Computed values

reaction Ti(N(CH3)2)3(Cp)* → Ti(N(CH3)2)2(Cp)* + N(CH3)2* on Si-terminated C54-TiSi2(111) precovered with 3.3 N(CH3)2 per nm², cell cross-section 1.82 nm^2 | rev-vdW-DF2 (remark: this method missed its lab check on clean surfaces' barriers) | Ea from the adsorbed reactant 1.90 eV | ETS relative to the gas-phase reactant 1.20 eV
O2(ads) → 2 O(ads) on acac-covered Rh(211) (1.7 ligands nm⁻²), 1.78 nm² cell, acac: acetylacetonate | RPBE//rev-vdW-DF2 (remark: an adsorbed state may be short-lived) | Ea from the adsorbed reactant 0.17 eV
the reaction C2* → 2 C* on Al/Co-terminated CoAl(110) precovered with 14.3 Al per nm², 0.91 nm² cell | r²SCAN+rVV10//rev-vdW-DF2 (remark: the same calculation in rev-vdW-DF2 missed its lab check on clean surfaces' barriers; an adsorbed state may be short-lived; the barrier may be too high, as the path starts above the reactants' lowest state; the surface itself rearranges; the slab's lower magnetic state isn't used) | Ea from the adsorbed reactant 1.25 eV
bond scission of adsorbed CH3O that gives CH3* and O* on iridium (100) | optB88-vdW//rev-vdW-DF2 (remark: the same calculation in rev-vdW-DF2 missed its lab check) | Ea from the adsorbed reactant 1.67 eV
the reaction AlHI2* → AlHI* + I* on Al-terminated NiAl(100) | RPBE//rev-vdW-DF2 (remark: the saddle has no imaginary mode on a rigid slab; an earlier saddle may be higher) | Ea from the adsorbed reactant 0.00 eV | ETS relative to the gas-phase reactant -1.97 eV
the reaction CNH* → CN* + H* on Si-terminated HfSi(210) (axes b < c < a) | rev-vdW-DF2 (remark: this method missed its lab check) | Ea from the adsorbed reactant 1.00 eV
reaction Mo((CH3)3CN)(N(CH3)2)* → Mo((CH3)3CN)* + N(CH3)2* on Mo/Si-terminated tetragonal MoSi2(110) | optB88-vdW//rev-vdW-DF2 (remark: the same calculation in rev-vdW-DF2 missed its lab check) | Ea from the adsorbed reactant 1.53 eV
the reaction Co(Me-amd)2* → Co(CH3NC(CH2)NCH3)(Me-amd)* + H* on Si-terminated CoSi2(111) precovered with 6.1 Co per nm², 1.49 nm² cell, Me-amd: N,N'-dimethylacetamidinate | rev-vdW-DF2 (remark: this method missed its lab check on clean surfaces' barriers; the program warned about an electronic state) | Ea from the adsorbed reactant 0.63 eV | ETS relative to the gas-phase reactant -3.53 eV